Computed values

Within r2SCAN, the point defect Hf(Ti) in TiC in Fm3̄m (remark: not checked against measurements) is found to have a solution energy (against bulk Hf and bulk Ti) of 0.27 eV. Within r²SCAN+rVV10 on r²SCAN geometries, an extra Ag atom in amorphous TiO2 (charge +1, Fermi level at mid-gap, mean over cells' lowest sites) (remark: not checked against measurements; a learned potential made the glass) is found to have a solution energy (against bulk Ag) of -0.30 eV and a solution energy (against a free Ag atom) of -3.47 eV.